Computed values

According to r²SCAN+rVV10, the WSi2 (110)/1L-PtS2 contact (remark: the sheet didn't stay whole) has a unrelaxed work of separation of 1.999 J/m², a spacing of 2.329 Å, a work function of the contact of 4.316 eV and a change of vacuum level on adding the sheet of 1.255 eV. At the HSE06 with spin–orbit coupling level, GaAs0.4375P0.5625/In0.625Al0.375As0.125P0.875 on GaAs(001) shows an electron barrier from the first layer into the second of 0.005 eV, a hole barrier from the first layer into the second of 0.361 eV, a calculated first layer's gap of 1.711 eV and a calculated second layer's gap of 2.076 eV.